First-principles data

We ran r2SCAN on MnAu₅ in P4/mmm, no. 123 and found that its reflectance (450 nm) is 47 %, its reflectance (550 nm) is 58 %, its reflectance (633 nm) is 78 % and its reflectance (650 nm) is 80 %.
We ran r2SCAN on Sr2Au3ZnGe4 in P-4m2 and found that its reflectance (450 nm) is 47 %, its reflectance (550 nm) is 44 %, its reflectance (633 nm) is 47 % and its reflectance (650 nm) is 48 %.
When Ga₂Al in Cmmm, no. 65 is calculated with r2SCAN, the reflectance (450 nm) is 94 %, the reflectance (550 nm) is 94 %, the reflectance (633 nm) is 94 % and the reflectance (650 nm) is 94 %.
We ran r2SCAN on ZrNb4Ir5 in P4/mmm and found that its reflectance (450 nm) is 61 %, its reflectance (550 nm) is 56 %, its reflectance (633 nm) is 51 % and its reflectance (650 nm) is 50 %.
When Sc₅S₂ in C2/c, no. 15 is calculated with r2SCAN, the reflectance (450 nm) is 39 %, the reflectance (550 nm) is 45 %, the reflectance (633 nm) is 46 % and the reflectance (650 nm) is 46 %.
We ran r2SCAN on YCuAl₂ in Cmcm, no. 63 and found that its reflectance (450 nm) is 43 %, its reflectance (550 nm) is 43 %, its reflectance (633 nm) is 44 % and its reflectance (650 nm) is 45 %.
We ran r2SCAN on Ru₂As₃ in C2/m, no. 12 and found that its reflectance (450 nm) is 45 %, its reflectance (550 nm) is 47 %, its reflectance (633 nm) is 49 % and its reflectance (650 nm) is 49 %.
When Zr₂Ti₅Ni₂Zn in P4/mbm, no. 127 is calculated with r2SCAN, the reflectance (450 nm) is 53 %, the reflectance (550 nm) is 59 %, the reflectance (633 nm) is 58 % and the reflectance (650 nm) is 58 %.
When ErAu3 in Pmmn is calculated with r2SCAN, the reflectance (450 nm) is 48 %, the reflectance (550 nm) is 61 %, the reflectance (633 nm) is 65 % and the reflectance (650 nm) is 65 %.
We ran r2SCAN on LaY4S5 in Immm and found that its reflectance (450 nm) is 35 %, its reflectance (550 nm) is 65 %, its reflectance (633 nm) is 81 % and its reflectance (650 nm) is 82 %.
When Sc5Rh6In in Immm is calculated with r2SCAN, the reflectance (450 nm) is 32 %, the reflectance (550 nm) is 43 %, the reflectance (633 nm) is 55 % and the reflectance (650 nm) is 56 %.
We ran r2SCAN+rVV10 on RbMo3Te3 in P63/m and found that its reflectance (450 nm) is 42 %, its reflectance (550 nm) is 40 %, its reflectance (633 nm) is 37 % and its reflectance (650 nm) is 37 %.